Calculated properties

In4SSe3 (No. 160), at 1 gigapascals by HSE06+D3(BJ) (remark: without LO-TO splitting) -> maximum zone-center phonon frequency (no LO-TO splitting) 283 cm^-1
Ba2GaNbO6 (barium gallium niobium oxide) (No. 225), -3% (111) biaxial strain by DFT (r2SCAN) (remark: without LO-TO splitting) -> maximum zone-center phonon frequency (no LO-TO splitting) 817 cm^-1
TiRe3S5Te3 (P3m1) by rVV10 (remark: without LO-TO splitting) -> maximum zone-center phonon frequency (no LO-TO splitting) 386 cm^-1
ε-Cu3Sn (No. 59) by DFT (r2SCAN) (remark: without LO-TO splitting) -> maximum zone-center phonon frequency (no LO-TO splitting) 220 cm^-1
ZrCoBi intermetallic (No. 216), uniaxial strain ε = -2% along [110] by DFT (r2SCAN) (remark: without LO-TO splitting) -> maximum zone-center phonon frequency (no LO-TO splitting) 227 cm^-1
AlTe (Fm-3m), -0.75% uniaxial strain along [001] by PET-OMAD-S (machine-learned potential) (remark: without LO-TO splitting) -> maximum zone-center phonon frequency (no LO-TO splitting) 177 cm^-1
SrMgZrPt2 intermetallic (No. 119) by vdW-DF2 (remark: without LO-TO splitting) -> maximum zone-center phonon frequency (no LO-TO splitting) 266 cm^-1
As2Bi6La3Sb (No. 12), +0.5% (010) biaxial strain by DFT (r2SCAN) (remark: without LO-TO splitting) -> maximum zone-center phonon frequency (no LO-TO splitting) 134 cm^-1
Al3CuP2Se2 (No. 115) by DFT (r2SCAN) (remark: without LO-TO splitting) -> maximum zone-center phonon frequency (no LO-TO splitting) 454 cm^-1
SSeZn2 (No. 122) by Stillinger-Weber (force field) (remark: without LO-TO splitting) -> maximum zone-center phonon frequency (no LO-TO splitting) 444 cm^-1
Cd5STe4 (No. 160), uniaxial ε_[1-100] = +1.6%, ε_⊥ = 0 by hybrid DFT (HSE06) (remark: without LO-TO splitting) -> maximum zone-center phonon frequency (no LO-TO splitting) 265 cm^-1
Ni2AuCd (P4/mmm), +1% uniaxial strain along [100], other dimensions held by BEEF-vdW (remark: without LO-TO splitting) -> maximum zone-center phonon frequency (no LO-TO splitting) 201 cm^-1
La3P2Te (No. 71) by DFT (r2SCAN) (remark: without LO-TO splitting) -> maximum zone-center phonon frequency (no LO-TO splitting) 252 cm^-1
BiF6O2P (No. 2), lattice fixed to that of SbPO2F6 by rVV10 (remark: without LO-TO splitting) -> maximum zone-center phonon frequency (no LO-TO splitting) 1115 cm^-1
SrGaAlTe4 (strontium gallium aluminum telluride) (No. 125) by r2SCAN+D3(BJ) (remark: without LO-TO splitting) -> maximum zone-center phonon frequency (no LO-TO splitting) 342 cm^-1
NbW2C2 (niobium tungsten carbide) (No. 166) by hybrid DFT (HSE06) (remark: without LO-TO splitting) -> maximum zone-center phonon frequency (no LO-TO splitting) 699 cm^-1
Pb2S3SeZn2 (No. 156) by PET-OMat-S (machine-learned potential) (remark: without LO-TO splitting) -> maximum zone-center phonon frequency (no LO-TO splitting) 298 cm^-1
Al3CuGaInSe8 (No. 160) by DFT-PBEsol (remark: without LO-TO splitting) -> maximum zone-center phonon frequency (no LO-TO splitting) 359 cm^-1
Ru7Co intermetallic (No. 225) by DFT (r2SCAN) (remark: without LO-TO splitting) -> maximum zone-center phonon frequency (no LO-TO splitting) 205 cm^-1
C5GeSi4 (No. 82) by DFT-PBEsol (remark: without LO-TO splitting) -> maximum zone-center phonon frequency (no LO-TO splitting) 843 cm^-1
Ga3AlN3P (P3m1) by DFT-PBEsol (remark: without LO-TO splitting) -> maximum zone-center phonon frequency (no LO-TO splitting) 703 cm^-1
niobium gallium carbide MAX phase (No. 194) by DFT (r2SCAN) (remark: without LO-TO splitting) -> maximum zone-center phonon frequency (no LO-TO splitting) 632 cm^-1
SrSnF6 (P312) by DFT-PBEsol (remark: without LO-TO splitting) -> maximum zone-center phonon frequency (no LO-TO splitting) 570 cm^-1
TiTaB2 (titanium tantalum boride) (No. 38) by hybrid DFT (HSE06) (remark: without LO-TO splitting) -> maximum zone-center phonon frequency (no LO-TO splitting) 720 cm^-1
chalcopyrite CdGeP2 (I-42d), -0.5% biaxial strain in the (001) plane by DFT (r2SCAN) (remark: without LO-TO splitting) -> maximum zone-center phonon frequency (no LO-TO splitting) 384 cm^-1
Ag2Pb2S3 (silver lead sulfide) (No. 12), lattice fixed to that of Na2Pb2S3 by DFT (r2SCAN) (remark: without LO-TO splitting) -> maximum zone-center phonon frequency (no LO-TO splitting) 237 cm^-1
NiAs-type NbS (P63/mmc), -1.5% biaxial strain in the (10-10) plane by hybrid DFT (HSE06) (remark: without LO-TO splitting) -> maximum zone-center phonon frequency (no LO-TO splitting) 409 cm^-1
Pb3SnO6 (lead tin oxide) (No. 148), at 3 gigapascals by DFT (r2SCAN) (remark: without LO-TO splitting) -> maximum zone-center phonon frequency (no LO-TO splitting) 695 cm^-1
Ca2CdH6 (calcium cadmium hydride) (No. 225) by PET-OMAD-S (machine-learned potential) (remark: without LO-TO splitting) -> maximum zone-center phonon frequency (no LO-TO splitting) 1327 cm^-1
CHf2N2Zr (No. 156), uniaxial strain ε = +1.5% along [11-20] by SevenNet-l3i5 (machine-learned potential) (remark: without LO-TO splitting) -> maximum zone-center phonon frequency (no LO-TO splitting) 542 cm^-1
ZrZn2Si (zirconium zinc silicide) (No. 123) by hybrid DFT (HSE06) (remark: without LO-TO splitting) -> maximum zone-center phonon frequency (no LO-TO splitting) 319 cm^-1
Cl4O4Sc3V (No. 42) by HSE06+D3(BJ) (remark: without LO-TO splitting) -> maximum zone-center phonon frequency (no LO-TO splitting) 689 cm^-1